Computed values

MoSi2-type Au$_2$Al, silver-on-aluminum substitution, 1 of 9 replaced by r2SCAN -> near-Fermi-level density of states (DOS, window half-width ≈ 0.4 eV) 0.238 states/eV per atom
TiSi$_4$TaC$_6$ (space group P3m1), neutral carbon vacancy (site 6 of 6), 48 atoms per supercell by r2SCAN+SOC -> near-Fermi-level density of states (DOS, window half-width ≈ 0.4 eV) 0.162 states/eV per atom
ZrRu$_2$Sn (space group Fm$\bar{3}$m) by rev-vdW-DF2 -> near-Fermi-level density of states (DOS, window half-width ≈ 0.4 eV) 0.230 states/eV per atom
SrGaSi (space group P-6m2) by HISS -> near-Fermi-level density of states (DOS, window half-width ≈ 0.4 eV) 0.286 states/eV per atom
Hf$_2$TiInC (space group P2/m), sodium-on-hafnium substitution, 1 of 12 replaced by PBEsol (remark: doubtful: it relaxed to a cell whose proportions differ from the given one's by over 8%) -> near-Fermi-level density of states (DOS, window half-width ≈ 0.4 eV) 0.604 states/eV per atom
1T-TaS$_2$ by PBEsol -> near-Fermi-level density of states (DOS, window half-width ≈ 0.4 eV) 0.466 states/eV per atom
La$_6$Sn$_2$NO (space group Fm$\bar{3}$m) by LDA -> near-Fermi-level density of states (DOS, window half-width ≈ 0.4 eV) 0.690 states/eV per atom
HfTa$_2$N (space group P4/nmm), tin-on-hafnium substitution, 1 of 8 replaced by HSE06 -> near-Fermi-level density of states (DOS, window half-width ≈ 0.4 eV) 0.503 states/eV per atom